Computed values

According to rev-vdW-DF2, 1T-CrTe2 has an E_f of -0.2 eV atom⁻¹. At the SevenNet-l3i5 (machine-learned potential) level, trigonal Cd6S5Te in P3m1, #156 shows an E_f of -0.6 eV atom⁻¹. According to PBE+D3(BJ), hexagonal ZnS has an E_f of -0.9 eV atom⁻¹. Experiment gives ZnS (phase not stated) a formation enthalpy of -205.98 kJ/mol (298.15 K). According to DFT (PBE), tetragonal IrCo2Al in P4/mmm, #123 (remark: doubtful: it includes the strain energy of another functional's geometry) has an E_f of -0.2 eV atom⁻¹.